| compound | symmetry | case | functional | result |
|---|---|---|---|---|
| Ba2Zn2O2SeTe | P3m1 | - | WC | computed Eg (direct) 0.928 eV |
| orthorhombic MgHgCd2Se4 | Pmm2, #25 | in the Cd2HgMgS4 lattice | GW (G0W0@PBEsol) | computed Eg (direct) 1.524 eV |
| hexagonal SrBa2Cl6 | P-62m, #189 | - | PBE0-1/3+SOC | computed Eg (direct) 7.053 eV |
| rhombohedral boron subphosphide | R-3m, #166 | at 15 gigapascals | HSEsol | computed Eg (direct) 3.419 eV |
| monoclinic P2Se | P2_1/m, #11 | under biaxial strain of +1.5% in the (001) plane, other dimensions fixed | HSE06+D3(BJ) | computed Eg (direct) 0.778 eV; total energy per atom referenced to zero strain 4.207 meV atom⁻¹; average in-plane stress (tensile positive) 2.272 GPa |
| orthorhombic ordered La2Se1.5S1.5 | Pmc2_1, #26 | - | vdW-DF-C09 | computed Eg (direct) 0.751 eV |
| rhombohedral Al3Ga4NP6 | R3m, #160 | - | vdW-DF-cx | computed Eg (direct) 0.452 eV |
| orthorhombic K2CsBr3 | Immm, #71 | at 2 gigapascals | DFT-HSE06 | computed Eg (direct) 5.781 eV |
| tetragonal Fr2AsOCl4F | I4mm, #107 | under uniaxial strain of -1.6% in the [001] direction | DFT-HSE06 | computed Eg (direct) 3.569 eV |
| InGa2BP4 | R3m | +0.5% biaxial strain in the (0001) plane | GW (G0W0@HSE06) | computed Eg (direct) 1.068 eV |
| half-Heusler IrTiAs | - | - | PBE0 | computed Eg (direct) 2.205 eV |
| tetragonal ordered Sn0.5Ge0.5O2 | I-4m2, #119 | - | evGW@r²SCAN | computed Eg (direct) 4.780 eV |
| monoclinic sodium zirconium oxide | C2/c, #15 | - | DFT-r2SCAN | computed Eg (direct) 4.352 eV |
| rhombohedral ordered Hg0.75Cd0.25Se | R3m, #160 | in the Hg3ZnSe4 lattice | CAM-B3LYP | computed Eg (direct) 2.415 eV |
| monoclinic ThCaRb2O4 | P2/m, #10 | - | DFT-HSE06 | computed Eg (direct) 4.686 eV |
| half-Heusler PdTiGe | - | under biaxial strain of +1.5% in the (110) plane, other dimensions fixed | DFT-HSE06 | computed Eg (direct) 1.900 eV; total energy per atom referenced to zero strain 8.395 meV atom⁻¹; average in-plane stress (tensile positive) 4.857 GPa |
| orthorhombic GaIn5As6 | C222, #21 | - | DFT-HSE06 | computed Eg (direct) 0.505 eV |
| trigonal strontium aluminosilicate | P-3, #147 | in the BaAl2Si2O8 lattice | r²SCAN0 | computed Eg (direct) 7.628 eV |
| trigonal Al4In2P3As3 | P3m1, #156 | (0001) plane strained biaxially by +2% | PBE0 | computed Eg (direct) 2.366 eV |
| tetragonal GaHg2AgSe4 | I-42m, #121 | - | DFT-HSE06 | computed Eg (direct) 0.561 eV; hole effective mass (harmonic mean over directions) 0.173 mₑ |
| trigonal Hg3Cd2ZnTe6 | P3m1, #156 | - | TASK | computed Eg (direct) 0.654 eV |
| CsRbBr2F2 | I4mm | - | r²SCAN+D3(BJ) | computed Eg (direct) 2.814 eV |
| MgHfN2 | R-3m | - | M06 | computed Eg (direct) 4.323 eV |
| orthorhombic dicadmium stannate | Imma, #74 | in the Mg2SnO4 lattice | BLYP | computed Eg (direct) 0.999 eV |